First-principles data

r²SCAN+U predicts that K2InNpBr6 (space group P21/c, monoclinic) has a mean atomic volume of 37.3 Å3/atom.

r²SCAN predicts that LiZnPO4 (space group R3) has a shear elastic modulus of 32.0 GPa, a Young's modulus of 85.5 GPa, a Poisson's ratio ν of 0.34, a volumetric mass density of 3.41 g cm⁻³, a bulk modulus of 86.4 GPa and a universal anisotropic index of 0.50.

r²SCAN gives RhPtGe2 (space group P21/m, monoclinic) an average volume of rhodium atoms by Bader partitioning of 16.4 Å3, an average volume of platinum atoms by Bader partitioning of 19.3 Å3 and an average volume of germanium atoms by Bader partitioning of 13.6 Å3.

r²SCAN+rVV10 gives CaBi3S6 (space group P21/m, monoclinic) a N(E_F) with SOC of 0.33 per eV per atom.

r²SCAN gives K3NaZn2F8 (space group P-3m1, trigonal) a mean atomic volume of 16.1 Å3/atom.

r²SCAN gives ScVRu (space group Cmcm, orthorhombic) an average volume of scandium atoms by Bader partitioning of 10.3 Å3, an average volume of vanadium atoms by Bader partitioning of 13.9 Å3 and an average volume of ruthenium atoms by Bader partitioning of 23.2 Å3.

r²SCAN gives BaPd6In12 (space group R-3m, rhombohedral) a L* of 87, a color coordinate a* of -2, a b* value of 3 and a C* (CIELAB color) of 3.

r²SCAN predicts that Ba2InAl (space group Amm2, orthorhombic) has a mean atomic volume of 38.9 Å3/atom.

r²SCAN+rVV10 predicts that Ba5Bi4 (space group Cmce, orthorhombic) has a hole eff. mass (c direction) of 0.36 m₀, a hole effective mass along the b axis of 0.56 m₀ and a hole mass along the a-axis of 4.2 m₀.

r²SCAN+rVV10 gives MgHgSe2 (space group P1) an electron effective mass m* of 0.19 m₀.

HSE06 gives C10H8Cl2Cu2N2 (space group P21/c) a computed smallest valence-to-conduction band separation at the same k-point of 2.23 eV and a computed band gap with SOC of 1.92 eV.

r²SCAN+U gives K3Ba2UO6 (space group C2/m) a mean atomic volume of 19.3 Å3/atom.

r²SCAN gives La2Pt2Au (space group P4/mbm) a volumetric mass density of 12 g cm⁻³.

r²SCAN gives Cs2Zn2Si8O19 (space group C2, monoclinic) an E_form of -2.78 eV per atom.

HSE06 gives La4Co3MnO12 (space group P-1, triclinic) (remark: In HSE06's run a moment on Co fell from 1.60 to 0.13 μB. In many like cases that we examined, a state that kept its moment lay lower in HSE06, so this gap may be a higher state's, and far off) a largest absolute integrated magnetization in any Co atomic sphere of 3.07 μ_B, a largest absolute integrated magnetization in any Mn atomic sphere of 2.74 μ_B and a largest absolute integrated magnetization in any O atomic sphere of 0.14 μ_B.

r²SCAN gives Mg2Cu2Ga (space group Immm) an unscreened intraband plasma energy of 6.77 eV, a minimum unscreened plasma energy over polarizations of 5.14 eV, a lowest plasmon energy ħω_pl of 12.96 eV, a −Re(ε)/Im(ε) at a wavelength of 633 nm of 1.3, an α_s (opaque sample) of 27 % and a daylight transmission at 10 nm thickness of 38 %.